We ran RPBE on a single Bi adatom on Os(0001) (remark: the same calculation in r2SCAN+rVV10 missed its lab check on barriers) and found that its ΔE_hop, easy direction is 0.135 eV.
When an isolated Zr adatom on Pd(111) is calculated with RPBE (remark: the same calculation in r2SCAN+rVV10 missed its lab check on barriers; the slab's magnetism may be an artefact), the ΔE_hop, easy direction is 0.098 eV.
We ran rev-vdW-DF2 on an Al adatom on bare TaC(100) (remark: the same calculation in r2SCAN+rVV10 missed its lab check on barriers) and found that its ΔE_hop, easy direction is 0.378 eV.
We ran PBEsol on Ni/Al(111) (single adatom, 1.5% biaxial compression) (remark: not checked against measurements) and found that its ΔE_hop, easy direction is 0.083 eV and its adatom–substrate atom exchange barrier is 0.492 eV.
When an isolated S adatom on Rh(111) is calculated with r²SCAN+rVV10 (remark: this method missed its lab check on barriers; the slab's magnetism may be an artefact), the ΔE_hop, easy direction is 0.502 eV.
We ran r²SCAN+rVV10 on an isolated Mg adatom on Ni(100) (remark: this method missed its lab check on barriers) and found that its ΔE_hop, easy direction is 0.355 eV.
We ran r²SCAN+rVV10 on a single Co adatom on Cu(111) covered by one pseudomorphic Ir layer (remark: not checked against measurements; probably depends on the cell's size; the added element's arrangement is assumed) and found that its ΔE_hop, easy direction is 0.268 eV.
When a single Pb adatom on Si(111), with one Cl on each top Si atom is calculated with PBEsol (remark: the same calculation in r2SCAN+rVV10 missed its lab check on barriers), the ΔE_hop, easy direction is 0.259 eV.
When a single Co adatom on the Mo(110) surface whose outermost layer is one-quarter Au is calculated with r²SCAN+rVV10 (remark: not checked against measurements; functionals disagree on its spin; the added element's arrangement is assumed), the ΔE_hop, easy direction is 0.791 eV and the adatom–substrate atom exchange barrier is 0.555 eV.
When a single Y adatom on monolayer WSe2 is calculated with rev-vdW-DF2 (remark: the same calculation in r2SCAN+rVV10 missed its lab check on barriers; a closer site of lower spin may have been missed; assumes that the spin changes freely along the path), the ΔE_hop, easy direction is 0.459 eV.
We ran RPBE on a lone Ti atom adsorbed on Ir(111) with both in-plane lattice constants expanded by 1.5% (remark: not checked against measurements) and found that its ΔE_hop, easy direction is 0.416 eV.
We ran r²SCAN+rVV10 on an isolated Y adatom on Fe(100) (remark: this method missed its lab check on barriers) and found that its ΔE_hop, easy direction is 0.165 eV and its adatom–substrate atom exchange barrier is 0.849 eV.
We ran PBEsol on Ta/W(110) (single adatom, 1.5% biaxial compression) (remark: not checked against measurements) and found that its ΔE_hop, easy direction is 0.727 eV.
When a lone Ti adatom on the H-terminated diamond(111) surface, one H per top-layer C atom is calculated with r²SCAN+rVV10 (remark: this method missed its lab check on barriers; a barrier under about 0.01 eV isn't resolved), the ΔE_hop, easy direction is 0.003 eV.
We ran RPBE on a single Na adatom on θ-TaN(0001) carrying a complete NH layer on the next N sites (remark: the same calculation in r2SCAN+rVV10 missed its lab check on barriers; an idealized termination) and found that its ΔE_hop, easy direction is 0.258 eV.
We ran r²SCAN+rVV10 on a lone Mn atom adsorbed on Ti(0001) with both in-plane lattice constants expanded by 3% (remark: not checked against measurements; the search for paths was incomplete; functionals disagree on its spin) and found that its ΔE_hop, easy direction is 0.034 eV.
We ran PBEsol on the Mg adatom on single-layer 1T-PtSe2 (remark: the same calculation in r2SCAN+rVV10 missed its lab check on barriers) and found that its ΔE_hop, easy direction is 0.263 eV.
When a single Co adatom on the Ru(0001) surface whose outermost layer is one-quarter Ir is calculated with r²SCAN+rVV10 (remark: not checked against measurements; the added element's arrangement is assumed), the ΔE_hop, easy direction is 0.200 eV.
When a single Ti adatom on bare C54-TiSi2(001) is calculated with r²SCAN+rVV10 (remark: this method missed its lab check on barriers; the adatom is metastable, as it's lower once it enters or rearranges the surface; it may sink or react before it hops; a lower route may have been missed; probably depends on the cell's size; the thin slab distorts; the surface is metastable, as it has a lower form), the ΔE_hop, easy direction is 0.788 eV.
We ran r²SCAN+rVV10 on a V adatom on Zn(0001) (remark: this method missed its lab check on barriers) and found that its ΔE_hop, easy direction is 0.141 eV.
When a Mn adatom on bare InAs(110) is calculated with PBEsol (remark: the same calculation in r2SCAN+rVV10 missed its lab check on barriers; the adatom is metastable, as it's lower once it enters or rearranges the surface; it may sink or react before it hops), the ΔE_hop, easy direction is 0.427 eV and the activation energy for adatom hopping in the second easiest direction is 1.263 eV.
When an adsorbed Pb monomer on clean NiSi(010) (Miller indices referred to the Pnma cell with shortest edge b) is calculated with rev-vdW-DF2 (remark: the same calculation in r2SCAN+rVV10 missed its lab check on barriers; the thin slab distorts; the surface is metastable, as it has a lower form), the ΔE_hop, easy direction is 0.504 eV.
When a single Co adatom on Ta(110) with Ag in a quarter of its top layer is calculated with r²SCAN+rVV10 (remark: not checked against measurements; functionals disagree on its spin; the added element's arrangement is assumed), the ΔE_hop, easy direction is 0.761 eV and the adatom–substrate atom exchange barrier is 0.626 eV.